Calculated properties

At the PBEsol+D3(BJ) level, AlIn2GaAs4 (P-42m) (remark: doubtful: it includes the strain energy of another functional's geometry) shows an energy of mixing from AlGa3As4 and AlIn3As4 in the P-43m structure of 10.30 meV/atom.